Formula; Symmetry; System; Method; Remark; Result
InSbSe3; Pnma; (001) surface; the study of adsorption in HSE06 (starting from r2SCAN+rVV10's structures); at this coverage; adsorption energy of H by HSE06 1.13 eV
AgSbP2Te6; R-3; (0001) surface; the study of adsorption in HSE06 (starting from r2SCAN+rVV10's structures); at this coverage; adsorption energy of H by HSE06 0.75 eV
β-PdCu; -; (110) slab; the study of adsorption in HSE06 (starting from r2SCAN's structures); -; "adsorption energy of H by HSE06 -0.65 eV; adsorption energy of CO by HSE06 -1.636 eV; adsorption energy of H less that of CO by HSE06 0.99 eV"
In2AsP; P-4m2, No. 115; (112) slab; the study of adsorption in HSE06 (starting from r2SCAN's structures); -; adsorption energy of H by HSE06 0.27 eV
Li3Pt3As2; Cmcm, No. 63; (110) slab; the study of adsorption in HSE06 (starting from r2SCAN's structures); -; "adsorption energy of H by HSE06 -0.59 eV; adsorption energy of S by HSE06 -1.234 eV; adsorption energy of H less that of S by HSE06 0.64 eV"
Hf4BN2; C2/m, No. 12; (31-1) slab; the study of adsorption in HSE06 (starting from r2SCAN's structures); -; adsorption energy of H by HSE06 -0.837 eV
perovskite BaSnO3; -; (211) slab; the study of adsorption in HSE06 (starting from r2SCAN's structures); -; adsorption energy of H by HSE06 -0.67 eV
Gd2Ru2O7; Fd-3m; (110) surface; the study of adsorption in HSE06 (starting from r2SCAN's structures); -; adsorption energy of H by HSE06 -1.25 eV